Simulation summary

We ran ωB97M-V//ωB97X-D3(BJ) on the gas-phase protolysis WOCl4 + (CH3)2NNH2 → WO(CH3N(CH3)NH)Cl3 + HCl (remark: this method missed its lab check on transition metals' reaction enthalpies) and found that its reaction enthalpy ΔH<sub>r</sub> (298 K) is -46.2 kJ mol⁻¹, its ΔG<sub>r</sub> at 1 bar and 100 °C is -32.3 kJ mol⁻¹, its ΔG<sub>r</sub> at 1 bar and 200 °C is -28.6 kJ mol⁻¹, its ΔG<sub>r</sub> at 1 bar and 300 °C is -25.1 kJ mol⁻¹ and its ΔG<sub>r</sub> at 1 bar and 400 °C is -21.7 kJ mol⁻¹.
We ran PBEsol + non-self-consistent spin-orbit coupling on rescaled r2SCAN geometries on a free-standing 0.7 nm thick (110) film of Ta (Im-3m) (3 atomic layers, with 6.5 Cl atoms/nm² adsorbed in an ordered layer on the top face, 300 K, current along [001]) (remark: not checked against measurements) and found that its ballistic-limit G/W (chemical potential shift Δμ = -0.2 eV) is 12.7 G₀/nm, its ballistic-limit G/W (chemical potential shift Δμ = -0.1 eV) is 11.8 G₀/nm, its ballistic-limit G/W (chemical potential shift Δμ = +0.1 eV) is 11.0 G₀/nm and its ballistic-limit G/W (chemical potential shift Δμ = +0.2 eV) is 10.7 G₀/nm.
We ran HSE06 on r2SCAN+rVV10 geometries on Ti-substituted Pca2₁ ZrO<sub>2</sub>, 6.25% of cation sites ((111) epitaxial film, -3% biaxial strain, alloy modeled by one Zr<sub>30</sub>Ti<sub>2</sub>O<sub>64</sub> SQS, polarization reversal of 32 formula units along the lowest path found without constraints) and found that its calculated band-gap energy (at the transition state) is 4.81 eV.
When the reaction SiF2I2* → SiF2I* + I* on Ni/Si-terminated NiSi(111) is calculated with harmonic transition-state theory on optB88-vdW//rev-vdW-DF2 (remark: the same calculation in rev-vdW-DF2 missed its lab check on barriers), the base-10 logarithm of the forward reaction rate constant in s⁻¹ at 200 °C is 10.9, the base-10 logarithm of the forward reaction rate constant in s⁻¹ at 300 °C is 11.3, the base-10 logarithm of the forward reaction rate constant in s⁻¹ at 400 °C is 11.6, the log10(k<sub>rev</sub>/s⁻¹) at 300 °C, per site at unit coverages is -3.0 and the log10 of the fraction of gas-phase collisions with the surface that lead to reaction at 300 °C is -0.5.
When B<sub>C</sub>-B<sub>C</sub> in 4H-silicon carbide (#186) (4H polytype, charge -1, spin 1/2, on the quasi-cubic site of C and the quasi-cubic site of C, about Cs symmetry, nucleus: Si with 2 C at 1.87 to 1.88 Å and 2 B at 1.96 Å, 1.96 Å from the atom with the most spin) is calculated with PBEsol on HSE06 geometries (remark: the isotropic part lacks core polarization), the isotropic hyperfine constant a(²⁹Si) is 7.44 MHz and the axial component b of the ²⁹Si hyperfine tensor (A∥ = a + 2b) is -19.7 MHz.
When a neutral Mo atom interacting with a second neutral Mo atom in vacuum (lowest-lying state found, measured from the free-atom dissociation limit) is calculated with scalar-relativistic CCSD(T) (remark: not checked against measurements; less sure, as one determinant describes the pair poorly), the interaction potential at an internuclear distance of 1 Å is 178.1 eV, the interaction potential at an internuclear distance of 1.1 Å is 104.2 eV, the interaction potential at an internuclear distance of 1.2 Å is 60.04 eV, the interaction potential at an internuclear distance of 1.3 Å is 33.10 eV, the interaction potential at an internuclear distance of 1.4 Å is 16.67 eV and the interaction potential at an internuclear distance of 1.5 Å is 6.895 eV.
When butanal adsorbed on α-cristobalite SiO2(101) with 4.9 single silanols per nm² (molecular adsorption, coverage 0.61 nm⁻²) is calculated with r2SCAN+rVV10 (remark: this method missed its lab check; at best metastable, as a reacted form is lower in r2SCAN+rVV10), the adsorbate binding energy E<sub>b</sub> (more negative = stronger binding) is -0.87 eV.
When gaseous TiOI2 (name: diiodooxotitanium) is calculated with ωB97M-V//ωB97X-D3(BJ), the weight of I-centered 5p orbitals in the vertical-ionization hole orbital is 95 % and the root-mean-square (RMS) radius of the orbital from which the electron is removed in vertical ionization is 2.3 Å.
We ran ωB97M-V//ωB97X-D3(BJ) on the ligand redistribution SiH(CH<sub>3</sub>)<sub>3</sub>(g) + AlH<sub>3</sub>(g) → SiH<sub>2</sub>(CH<sub>3</sub>)<sub>2</sub>(g) + AlH<sub>2</sub>(CH<sub>3</sub>)(g) (remark: not checked against measurements) and found that its reaction enthalpy ΔH<sub>r</sub> (298 K) is 1.0 kJ mol⁻¹, its ΔG<sub>r</sub> at 1 bar and 100 °C is -9.6 kJ mol⁻¹, its ΔG<sub>r</sub> at 1 bar and 200 °C is -12.1 kJ mol⁻¹, its ΔG<sub>r</sub> at 1 bar and 300 °C is -14.5 kJ mol⁻¹ and its ΔG<sub>r</sub> at 1 bar and 400 °C is -16.8 kJ mol⁻¹.
We ran DD-PBE0 on HSE06 geometries on V<sub>Ga</sub>-V<sub>P</sub> in 3C-gallium phosphide (charge +1, spin 1/2, about Cs symmetry, nucleus: P with 4 Ga at 2.36 to 2.38 Å, 3.84 Å from the atom with the most spin) and found that its net spin within the atom's Voronoi cell is 0.041 electrons.
When gaseous O2CH (name: the neutral radical of the formato ligand) is calculated with ωB97X-D3(BJ), the energy of zero-point vibrations is 0.491 eV.
We ran rev-vdW-DF2 on RuO<sub>4</sub> adsorbed on the Ru(0001) surface precovered with 11.8 × 10^14 Si atoms/cm² (surface cell area 1.02 nm²) (remark: it may split as it lands; the layer has a lower arrangement that the search missed) and found that its minimum bond length from adsorbed-species ruthenium to surface silicon is 2.44 Å, its d<sub>min</sub>(Ru_ads-Ru_surf) is 3.01 Å, its minimum bond length from adsorbed-species oxygen to surface silicon is 1.60 Å and its largest Ru-O bond length inside the adsorbate is 2.15 Å.
We ran r2SCAN + spin-orbit coupling + Boltzmann transport with a constant mean free path on LuNi4B (P6/mmm) (r2SCAN structure) (remark: not checked against measurements) and found that its transverse Lorentz-force magnetoresistance Δρ/ρ (mean over three axes, B × MFP = 100 T nm) is 2.7 %, its transverse Lorentz-force magnetoresistance Δρ/ρ (mean over three axes, B × MFP = 1000 T nm) is 57 %, its relative resistivity change from orbital motion in a longitudinal magnetic field, averaged over three axes at Bℓ = 100 T nm is 1.4 % and its relative resistivity change from orbital motion in a longitudinal magnetic field, averaged over three axes at Bℓ = 1000 T nm is 27 %.
When 1-hexyne adsorbed on a-Si<sub>3</sub>N<sub>4</sub> with 4.3 NH<sub>2</sub>/nm² and 4.3 NH/nm² (1.16 nm² supercell) is calculated with transition-state theory on r2SCAN+rVV10 (remark: not checked against measurements; one patch of a glass that a learned potential made; the slab has a lower form), the Arrhenius desorption activation energy of the intact molecule at 250 °C is 0.69 eV, the log10 of the attempt frequency for molecular desorption in s⁻¹ at 250 °C is 17.2, the log10 k<sub>des</sub> (k<sub>des</sub> in s⁻¹) for desorption of the intact molecule at 150 °C is 8.9, the log10 k<sub>des</sub> (k<sub>des</sub> in s⁻¹) for desorption of the intact molecule at 250 °C is 10.5, the log10 k<sub>des</sub> (k<sub>des</sub> in s⁻¹) for desorption of the intact molecule at 350 °C is 11.6 and the log10 k<sub>des</sub> (k<sub>des</sub> in s⁻¹) for desorption of the intact molecule at 450 °C is 12.3.
When a neutral Se atom interacting with a neutral Ir atom in vacuum (lowest-lying state found, measured from the free-atom dissociation limit) is calculated with scalar-relativistic Hartree-Fock (remark: not checked against measurements; lacks spin-orbit coupling, which matters here), the interaction potential at an internuclear distance of 1.8 Å is 2.839 eV and the interaction potential at an internuclear distance of 2 Å is -0.274 eV.
We ran transition-state theory on optB88-vdW//r2SCAN+rVV10 on the reaction Hf(MeCp)2Me(OMe) → C14H19HfO* + H* (by C-H scission; Hf(MeCp)2Me(OMe) = methoxo(methyl)bis(methylcyclopentadienyl)hafnium) at a full inhibitor layer of acetic acid (bound by AcOH → C2H3O2* + ½ H2; 7.4 per nm²) on clean (110) surface of tungsten (cell footprint 1.48 nm², gas pressure set to 10 Pa) (remark: not checked against measurements; from a constrained structure, not a true saddle; its electronic state is in doubt; the final products' energy is unknown; the inhibitors move aside, over an unknown barrier; with estimated vibrations) and found that its log10 of net reaction events per site per second at 150 °C, disregarding competing reactions is -52.4, its log10 of net reaction events per site per second at 250 °C, disregarding competing reactions is -43.2 and its log10 of net reaction events per site per second at 350 °C, disregarding competing reactions is -36.9.
When an O atom (bonded to 1 In and 2 Ga at 1.85 to 2.08 Å) in amorphous mixed oxide of indium, gallium and zinc in the atomic proportions 4:2:3 (non-defective cell, melt-quench realization 4) is calculated with r²SCAN (remark: such values missed their lab check; a learned potential made the glass), the ¹⁷O quadrupolar coupling constant C_Q is 6.50 MHz and the quadrupolar asymmetry is 0.10.
When thermal ALD of CuAl2 on Al-terminated θ-CuAl2(001) from Cu(P(CH3)3)Cp, then Al(CH3CH(CH2)CH3)3 (doses: 10 Pa for 2 s then 100 Pa for 10 s, with 5 s purges) is calculated with a mean-field microkinetic model on rev-vdW-DF2 (worse than guessing on published processes) (remark: this model missed its lab check; the precursor already loosens a ligand as it lands; the model has no sink for the precursor's carbon, so any that stays limits growth; saturation is unsure, as dense layers rebuild the surface; unlimited, CVD-like growth from an endless supply of gas, off the film's composition, with solid C favoured; the amount may depend on the film's assumed reach; the co-reactant alone keeps depositing its own metal), the net Al gain per ALD cycle at a substrate temperature of 300 °C is 7.6e+06 atoms/nm², the net Cu gain per ALD cycle at a substrate temperature of 300 °C is 30 atoms/nm², the net Al gain per ALD cycle at a substrate temperature of 400 °C is 7.2e+06 atoms/nm² and the net Cu gain per ALD cycle at a substrate temperature of 400 °C is 30 atoms/nm².
When the reaction La* + 3 F* + 2 Si(CH3)3(OCH3)(g) → La vacancy + LaF(OCH3)2(g) + 2 SiF(CH3)3(g) at a top La atom (originally bonded to 9 F) on (0001) surface of LaF<sub>3</sub> (1.33 nm² surface cell) is calculated with ωB97M-V//r2SCAN+rVV10 (remark: r2SCAN+rVV10 missed its lab check on which materials etch), the overall reaction energy, normalized per atom removed is 6.76 eV.
When rutile TiO2 with 1 Al for Ti and 1 F for O in 8 formula units (lowest arrangement found, (110) film at +2% biaxial strain, space group P1) is calculated with DD-PBE0 on r2SCAN+rVV10 geometries (remark: not checked against measurements), the calculated band-gap energy is 3.50 eV.
When electron ionization of gaseous Sc(SH)<sub>3</sub> with neutral loss of Sc(SH)<sub>2</sub> to leave SH⁺ and 2 free electrons is calculated with PBE0-D3(BJ)//ωB97X-D3(BJ) (remark: not checked against measurements), the thermochemical onset at 0 K is 14.27 eV.
When HfO<sub>2</sub>:Si (6.25 cat%) in the monoclinic P21/c phase (epitaxial constraint: polar phase (001), biaxial strain -3%, orientation of lowest energy for this phase, 1 SQS, Hf<sub>30</sub>Si<sub>2</sub>O<sub>64</sub>) is calculated with r²SCAN (remark: not checked against measurements), the energy difference from the polar Pca2_1 film, E − E<sub>film</sub>(Pca2_1) is -48.2 meV per formula unit.
When the reaction Zr-O + H2O → Zr-OH + H-O of one molecule with one Zr-O bond in vitreous Zr<sub>2</sub>Al<sub>2</sub>O<sub>7</sub> (single typical site, bond length 2.28 Å, first shell of target Zr: 8 O, of leaving O: 2 Al and 2 Zr, angles to the bond at O: 99°, 102°, 135°) is calculated with transition-state theory on r2SCAN+rVV10 (remark: not checked against measurements; a learned potential made the glass; other bonds change too; may be several orders of magnitude too high; the search is unsure in glasses with a metal; the highest of 2 saddles; rough, as the saddle's unstable mode wasn't resolved; the attacked bond doesn't fully break; a higher saddle may lie on the way; no tunnelling or back reaction), the log10(k/s⁻¹) at 25 °C, with the molecule already next to the bond is 8.0 and the base-10 logarithm of the per-bond reaction rate in s⁻¹ under equilibrium with the gas phase (p = 1 bar, T = 25 °C) is -32.0.
When the etch reaction CuCl2(s) + CO(g) → CuCl2(CO)(g) of bulk CuCl2 (C2/m) is calculated with HSE06-D3(BJ)//r2SCAN+rVV10 (remark: only r2SCAN+rVV10 has a lab check's verdict), the overall reaction energy, normalized per atom removed is 1.51 eV.
When the third transition state in the aqueous cleavage of the Ge-Ge bond of GeH(OH)2-GeH3 (a cluster model of germanium) by F⁻ (3 further explicit waters, etchant at 1 mol/L, associative path; at this point: Ge-O forms) is calculated with B3LYP-D4/C-PCM, the Ge–Ge(leaving group) distance is 4.460 Å, the imaginary frequency (absolute value) is 82 1/cm, the interatomic distance r(Ge-O) for the developing bond is 3.013 Å and the angle between the forming bond and the leaving-group bond is 53 deg.
When a single Ni adatom on Ni(111) at −1.5% biaxial strain is calculated with RPBE, the shortest interatomic distance to Ni at the top of the lowest hopping barrier is 2.27 Å, the adatom z coordinate at the saddle point of the easiest hop, with the clean surface's topmost atom at z = 0 is 1.81 Å, the net Bader charge at the saddle point of the lowest-energy hopping path is 0.09 e and the adatom local spin magnetic moment, magnitude, by Hirshfeld analysis at the saddle of the minimum-barrier hop is 0.89 Bohr magnetons.
When C<sub>O</sub> in baddeleyite-type hafnia (oxygen site having 4 hafnium neighbours, mean distance 2.20 Å, excess of spin-up over spin-down worth 1 μB at charge -1 and 0 μB at charge -2) is calculated with HSE (remark: one charge is never the lowest (negative U); the host also self-traps holes; such values missed their lab check), the emission linewidth at 0 K for hole capture by the -2 charge state is 0.49 eV.
When a surface Co atom (bonded to 7 Si, and to Si of the adsorbate; 0.4 Å below the adsorbate-free surface's top heavy atom) beside reacted SiHMe3 (split into C3H9Si (on Co) and H (on Co and Si)) on bare CoSi2(111), ending in a Si-Co-Si trilayer (coverage 0.91 per nm²) is calculated with PBEsol ΔSCF on r2SCAN+rVV10 geometries (remark: its lab check passed, but had no case like this; its calibration, in a metal, may not carry over; other products may be lower), the Fermi-referenced Co 2p3/2 XPS binding energy calibrated to a single measured peak is 778.54 eV.
We ran rev-vdW-DF2 on the reaction C2H2* → CHC* + H* on Al/Ni-terminated NiAl(110) precovered with 12.8 Al per nm² (0.94 nm² cell) (remark: not checked against measurements; an adsorbed state may be short-lived) and found that its ΔE<sub>rxn</sub> (species adsorbed separately) is 0.78 eV.
We ran DD-r2SCAN on a vacancy of Hf in HfSiO4 (I41/amd) (net spin 0 μB at charge 0 and 1 μB at charge -1) (remark: a lower electronic state was found; one charge is never the lowest (negative U); one vibration describes it poorly; such values missed their lab check) and found that its electron–phonon coupling strength (Huang–Rhys factor) in charge state 0, from the geometry of charge state -1 is 33, its effective harmonic phonon energy of the q = 0 potential energy curve in the 0/-1 configuration coordinate diagram is 98 meV, its electron–phonon coupling strength (Huang–Rhys factor) in charge state -1, from the geometry of charge state 0 is 150 and its effective harmonic phonon energy of the q = -1 potential energy curve in the 0/-1 configuration coordinate diagram is 32 meV.
When atomic H adsorbed on GaAs(110), with one OH on each top Ga and one H on each top As (coverage 0.74 per nm², reacted: OH2 (with OH from the surface, unbound)) is calculated with rev-vdW-DF2//r2SCAN+rVV10 (remark: not checked against measurements; the surface is metastable, as it has a lower form; other products may be lower), the energy of reactive adsorption from the gas phase, negative for exothermic adsorption is -1.75 eV.
We ran RPBE//r2SCAN+rVV10 on the etch step (*Si)SiF3 → *SiF + SiF2(g) (SiF2 leaving; once the site has reacted with 2 HF) on Si(100)-(2×1), with one H on each dimer atom (1.18 nm² cell) (remark: r2SCAN+rVV10 missed its lab check on barriers) and found that its barrier height is 1.93 eV, its reverse barrier height referenced to the adsorbed products is 0.51 eV and its overall energy barrier, desorption included (largest energy rise from any state to any later state) is 1.93 eV.